First-principles data

Crystal & Space group & Case & Functional & Remark & Equilibrium activation energy for diffusion by the Os vacancy mechanism, relative to its most stable site (Os-rich limit) [eV] & Activation energy for Al-vacancy-mediated diffusion at equilibrium under Os-rich conditions, referenced to the most stable site [eV] & Activation energy for Os-vacancy-mediated diffusion at equilibrium under Al-rich conditions, referenced to the most stable site [eV] & Equilibrium activation energy for diffusion by the Al vacancy mechanism, relative to its most stable site (Al-rich limit) [eV] \\
\hline
OsAl intermetallic & Pm-3m, No. 221 & Na dissolved, chemical potentials bounded by the elemental phases or spontaneous vacancy formation, competing compounds not considered & DFT-r2SCAN & this method missed its lab check; this route is in doubt & 4.02 & 6.91 & 3.13 & 9.56 \\